Computed values

Bi$_{2}$Te$_{2}$Se(010) slab (P2$_{1}$/m), film thickness 6.5 Å / hybrid DFT (HSE06) (remark: doubtful: the cell's symmetry or starting geometry may have kept it from a lower structure) / electron affinity: 4.45 eV
LiPoO2Br (P21/m), (001) surface, 14.3 Å film / SG4 / computed band gap: 1.83 eV
Mn4FeNi5 (P2/m) / DFT-PBEsol / volume: 10.5 Å³/atom
SrNi2Ge (R-3m), (11-20) surface, 6.1 Å film / hybrid DFT (HSE06) / work function: 3.15 eV
MnFe$_{2}$Ni$_{3}$ intermetallic (Amm2), (110) surface, film thickness 4.9 Å / MEAM (force field) / surface energy: 2.10 J/m2
ordered Ba$_{0.5}$Ca$_{0.5}$O (Pnma), Y atom occupying a Ba lattice site, 1/8 substitution / hybrid DFT (HSE06) / substitution energy: 0.34 eV
MnFe$_{4}$Co$_{2}$Ni intermetallic (I4/mmm), neutral Mn on the Ni site, calculated in a cell of 32 atoms / DFT-PBEsol / density of states within about 0.4 eV of the Fermi level: 1.118 states/eV per atom / spin polarisation near the Fermi level: -7.42 % / net spin moment of the cell: 65.45 μB / largest spin moment on one atom: 2.571 μB
BaAsF(001) slab (Cmcm), film thickness 4.3 Å / DFT-PBEsol / work function: 3.58 eV
Lu$_{2}$NbVO$_{8}$ (lutetium niobium vanadium oxide) (I$\bar{4}$m2) / DFT-PBEsol / mean electron effective mass: 1.36 m_e
Ca$_{3}$YAu$_{4}$ intermetallic (Im$\bar{3}$m), Mg atom occupying a Ca lattice site, 1/12 substitution / LDA (VWN) / density of states within about 0.4 eV of the Fermi level: 0.629 states/eV per atom
Sc$_{2}$CoAl$_{3}$ intermetallic (P6$_{3}$/mmc), (10$\bar{1}$0) surface, film thickness 13.6 Å / DFT (LDA) / computed band gap: 0.00 eV
Mo$_{3}$VTe$_{8}$ (molybdenum vanadium telluride) (Pmm2), Sb atom occupying a Te lattice site (site 2 of 4), 1/16 substitution / DFT (LDA) / density of states within about 0.4 eV of the Fermi level: 0.603 states/eV per atom / net spin moment of the cell: 0.004 μB / largest spin moment on one atom: 0.003 μB
Cu4Al3 (R3) / EAM (force field) / shear modulus (Hill average): 25.26 GPa / Young's modulus (Hill average): 69.57 GPa / elastic constant C11: 140.2 GPa / elastic constant C12: 77.00 GPa / elastic constant C13: 65.46 GPa / elastic constant C33: 151.9 GPa
La$_{8}$Al$_{2}$Ge (lanthanum aluminum germanide) (C2/m), (100) surface, film thickness 8.8 Å / rMS-RPBEl / density of states within about 0.2 eV of the Fermi level: 1.164 states/eV per atom
FeRh$_{2}$Al$_{8}$ intermetallic, (001) slab, with a thickness of about 11 Å, orientation given in the ordered crystal's own axes / DFT-PBEsol (remark: not the ground state) / net magnetic moment: 0.06 μB/atom
Pb2AsI (R3m), neutral As-on-Pb antisite (3-fold site), 28-atom cell, from the pure elements / MACE-MPA-0 (machine-learned potential) / formation energy: 0.86 eV
copper(II) niobate, (100) slab, with a thickness of about 11 Å, orientation given in the ordered crystal's own axes / hybrid DFT (HSE06) (remark: not the ground state) / net magnetic moment: 0.11 μB/atom
HfNb2WN4 (P-6m2), (11-20) surface, 7.4 Å film / PET-OMat-S (machine-learned potential) / surface energy: 1.80 J/m2
Y$_{3}$PtAu$_{2}$In$_{3}$ intermetallic (P$\bar{6}$2m), (10$\bar{1}$0) surface, film thickness 6.6 Å / DFT (r2SCAN) / work function: 3.35 eV
Sc$_{4}$AlInN$_{6}$ (scandium aluminum indium nitride) (Cmmm) / LDA (VWN) (remark: doubtful) / hole mass (harmonic mean over directions): 0.352 m_e
Ti$_{2}$VMoC$_{4}$ (titanium vanadium molybdenum carbide) (R3m), (11$\bar{2}$0) surface, film thickness 7.5 Å / HSE12s (remark: doubtful: it includes the strain energy of another functional's geometry) / surface energy: 3.31 J/m2
Si$_{2}$Te$_{2}$I (P$\bar{1}$), atomically thin sheet, 2 layers thick / HSE06+D3 / computed band gap: 2.12 eV
ordered Ga$_{0.5}$Al$_{0.5}$Sb$_{0.75}$P$_{0.25}$ (Pm) / DFT (r2SCAN) (remark: doubtful: it includes the strain energy of another functional's geometry) / energy of mixing from GaAlSb2 and GaAlP2 in the R3m structure: 44.84 meV/atom
ordered Mg$_{0.4}$Cd$_{0.4}$Hg$_{0.2}$Te(100) slab (Imm2), film thickness 9.2 Å / hybrid DFT (HSE06) / computed band gap: 2.40 eV